Simulation summary

formula  symmetry  case  theory  result
Pb2B2O5  P1  -  DD-RSH-CAM with spin-orbit coupling  offset of the lowest direct gap above the band gap calculated with DD-RSH-CAM 0.11 eV
Ag2InGaTe4  I-4  -  r2SCAN with the gap of HSE06, with independent particles  largest principal refractive index at 1550 nm 3.05
La4N3F  Pm-3m  -  r2SCAN  modulus of rigidity 67 GPa; E-modulus 169 GPa
InTe  Fm-3m  -  r2SCAN  minimum plasma frequency over polarization directions 6.59 eV; second-highest principal plasma energy divided by the highest 1; flat-surface solar absorptance 39 %; daylight transmittance at a film thickness of 10 nm 25 %; −ε′/ε″ (532 nm) 0.00; R at 532 nm 52 %
SrP3  C2/m  -  HSE06  theoretical band gap 0.96 eV
chalcopyrite-type ZGP  -  temperature: 300, mass of: Zn, mass: 9.0  Boltzmann equation in r2SCAN, with Zn's mass set to 9  relative coherence contribution to the lattice thermal conductivity at 300 K (BTE, r2SCAN, one element's mass changed) 0.32 %; four-phonon scattering fraction for heat-carrying modes at 300 K from the Boltzmann transport equation with r2SCAN and an altered atomic mass for one element 6.0 %; Λ50 at 300 K (phonon BTE, r2SCAN, mass of one element changed) 466.2 nm; lattice thermal conductivity along the a axis at 300 K from the Boltzmann transport equation in r2SCAN with the atomic mass of one element changed 50.53 W m⁻¹ K⁻¹; κL along b at 300 K (r2SCAN, phonon BTE, modified mass for one element) 50.53 W m⁻¹ K⁻¹; phonon thermal conductivity in the c direction at 300 K from the BTE with r2SCAN force constants and one element assigned a different mass 50.97 W m⁻¹ K⁻¹
Ba9Ca3La4Fe8O30  P1  -  r2SCAN+U  ΔEf -2.77 eV/atom
Ta2VO6  P4_2/mnm  -  r2SCAN  B0 209 GPa
V6Mo5Fe (112)  Immm  -  r2SCAN  γ_surf 3.08 J m-2
BaTa2O6 (barium metatantalate)  P-31m  -  r2SCAN  modulus of rigidity 39 GPa; E-modulus 104 GPa
Ca2Cu3SbO6  R-3c  -  r2SCAN  B0 94 GPa
CaGaP  Pna2_1  -  r2SCAN  ΔEf -0.94 eV/atom
Bi2MgSnO6  R3  -  HSEsol, of the electrons alone, at long wavelengths  birefringence 0.045; index of refraction 2.201
YAsTe  Pnma  -  r2SCAN+rVV10  magnetic moment per atom 0.00 μ_B/atom
GdMnO3  Pnma  (301) surface  r2SCAN  γ_surf 1.26 J m-2
BaSe3 (barium triselenide)  P-42_1m  -  r2SCAN+rVV10, harmonic  softest cell-doubling zone-boundary phonon in r2SCAN (imaginary frequencies given as negative) 33 cm-1; r2SCAN wavenumber of the highest optical mode at Γ excluding the non-analytical term 253 cm-1; minimum optical phonon frequency at q = 0 (r2SCAN, imaginary given as negative) 63 cm-1; centre of gravity of the r²SCAN vibrational density of states 117 cm-1; zero-point energy EZP from r2SCAN phonons 21.8 meV per atom; ω_upper/ω_lower of the lowest phonon gap (r2SCAN+vdW, 1 for no gap) 1.633